First-principles data

* HfZrGe2O8 [I-4], P substituting for O (site 1 of 2), 1 in 16: PBE cell spin magnetic moment 1 μ_B, maximum local spin moment 0.372 μ_B
* (11-20) CuPt-ordered GaAlAs2 surface [R3m], 6.1 Å thick film: LDA (remark: doubtful: it includes the strain energy of another functional's geometry) surface energy 0.89 J/m2
* (11-20) alpha-lithium gallium oxide surface [R-3m], 4.4 Å thick film: HSE06@PBE VBM depth below vacuum 6.81 eV
* Ge3Si4 [P1], neutral Ge_Si defect (site 4 of 8), 28-atom cell, Si-rich growth conditions: PET-OMAD-S (machine-learned potential) formation energy -0.01 eV
* CoNiGeSi [Pmn2_1]: PBE E_f -0.39 eV atom⁻¹
* (110) CdPdO2 surface [Pmna], 5.3 Å thick film: LDA E_vac − E_CBM 4.88 eV
* WMo2VS8 [Imm2], neutral S-on-Mo antisite, 24-atom cell: LDA N(E) within ~0.4 eV of EF 0.424 states/eV per atom
* In2Ga3P5 [Cm], Pb substituting for Ga (site 3 of 3), 16.7% Pb: PBE unit-cell parameter a 13.56 Å, cell parameter along the b axis 4.087 Å, cell parameter along the c axis 9.991 Å, doped-site bond distance d_avg, averaged over the 4 nearest neighbours 2.709 Å, relative change in volume per atom 5.001 %